Simulation summary

Task: estimate the MS0 result for Te1 Zr3 [Pm-3m, cubic].
Answer: cell volume per atom 22 Å3/atom

Task: estimate the r2SCAN meta-GGA result for Pb2Sn2HgS5 [Cm].
Answer: cell volume per atom 26 Å3/atom

Q: What does GGA-PBEsol give for Br1 Cs2 F5 K1 Mo1 [I4mm, tetragonal]?
A: The cell volume per atom is 23 Å3/atom.

Q: What does r2SCAN meta-GGA give for Ag1 Mg2 Pd1 [Fm-3m, cubic]?
A: The cell volume per atom is 17 Å3/atom.